## ordered Sb2Se1.25S1.75 (space group Pm), H_i^×, 40-atom cell, from the pure elements
PBE+D3(BJ) results
formation energy: 0.77 eV

## CoAgAl2 (space group P4/mmm), Pb_Al, 1 in 16
PBEsol results
substitution energy: 2.48 eV

## ordered Ga0.5Al0.5N (space group Pmn2_1)
HSE06@PBE results
calculated band gap: 4.04 eV

## cubic CsO4Cl, Vac_Cs^×, 24-atom cell
PW91 results
calculated widest gap near the Fermi level: 5.495 eV
calculated gap between filled and empty levels: 0.000 eV

## IrPtAl2 (space group P4/mmm), Al_Pt^×, 32-atom cell
PBE results
density of states within about 0.4 eV of the Fermi level: 0.278 states/eV per atom

## IrMoO5 (space group Amm2)
PET-MAD-S 1.6 (machine-learned potential) results
volume: 12.9 Å³ per atom

## ordered MoS1.5Se0.5 (space group P-3m1), I_Se, 1 in 6
PBE+D3(BJ) results
lattice constant a: 3.183 Å
lattice constant c: 24.63 Å
mean distance from the doped site to its 3 nearest neighbours: 2.770 Å
change in volume per atom: 0.989 %

## InGaAl2O6 (space group R3)
PBEsol results
formation energy: -2.44 eV per atom

## ordered W0.5Mo0.5 (space group Cmmm)
PBE results
remark: doubtful
density of states within about 0.4 eV of the Fermi level: 0.566 states/eV per atom

## In3Al2GaS3Se3, sheet
PBEsol results
remark: doubtful
electron affinity: 3.61 eV

## Ga2In3As5 (space group Cm)
r2SCAN results
lattice constant a: 7.273 Å
lattice constant b: 4.201 Å
lattice constant c: 17.31 Å

## ZnPt, slab cut parallel to the (001) plane, about 7 Å thick
PBE results
work function: 4.87 eV

## Ta2Te3S (space group P3m1)
PBE+D3(BJ) results
formation energy: -0.49 eV per atom

## W3TeSe5, sheet
HSE06+D3(BJ)-ATM results
remark: doubtful
electron affinity: 3.16 eV

## ordered PdSe0.75S1.25 (space group R3)
PET-OMat-S (machine-learned potential) results
shear modulus (Hill average): 11.65 GPa
Young's modulus (Hill average): 33.42 GPa
highest zone-centre vibration of the computed cell: 426.4 cm⁻¹
Poisson's ratio (Hill average): 0.435
longitudinal speed of sound in a polycrystal: 4.074 km/s
transverse speed of sound in a polycrystal: 1.384 km/s

## BAlN2 (space group Pmn21)
r2SCAN results
remark: doubtful: it includes the strain energy of another functional's geometry
formation energy: -1.15 eV per atom

## IrPtO4 (space group Cmmm), (100)-oriented surface, 6.4 Å film
PBE results
mean distance to the nearest neighbour: 1.992 Å
distance between the film's outermost nuclei: 6.778 Å
shortest distance between two atoms: 1.980 Å

## ordered Sn0.25Ge0.75 (space group R3m), As_Ge (next to 1 Ge and 3 Sn), 1 in 21
PBE results
substitution energy: 0.06 eV

## ordered HfSe1.75Te0.25 (space group Pm), Bi_Se (site 1 of 7), 14.3% Bi
PBE results
calculated gap between filled and empty levels: 0.000 eV

## Sc3Al2N5 (space group C2/m), (100) surface, 8.8 Å film
r2SCAN results
surface energy: 3.09 J/m²

## In6As5Sb (space group Pm), Vac_In^× (site 3 of 6), 24-atom cell
r2SCAN results
calculated gap between filled and empty levels: 0.000 eV

## B3BiAsSb (space group P3m1), (11-20)-oriented surface, 3.7 Å film
HSE06 results
calculated smallest direct gap: 2.029 eV

## tetragonal tungstic oxide (space group P4/ncc), Vac_O^× (next to 2 W), 32-atom cell
PBEsol results
remark: doubtful
net spin moment of the cell: 0.366 μB
largest spin moment on one atom: 0.032 μB

## Hf2ZrTaSe8 (space group C2/m)
PBE+D3(BJ) results
calculated band gap: 0.00 eV